Within HSE, Si incorporated on the O sublattice (Si_O) in wurtzite BeO (remark: this charge state isn't settled) is found to have an off-center distance of the Si dopant, charge state +6 of 1.59 angstrom.